At the TM level, La₂PtGe₃ (Imm2, orthorhombic) (on the lattice of La2PtSi3) shows a DOS within ~0.2 eV of EF of 0.457 states/eV per atom.
According to MS1, InAl₂AsBi₂ (P3m1, trigonal) has a DOS within ~0.2 eV of EF of 0.058 states/eV per atom.
At the PBEsol level, Ta2Al3 (P4/m) shows a DOS within ~0.2 eV of EF of 0.449 states/eV per atom.
According to HSE06, Li₂PtSn (F-43m, cubic) has a DOS within ~0.2 eV of EF of 0.287 states/eV per atom and a Fermi velocity averaged over the Fermi surface of 11.07 10⁵ m/s.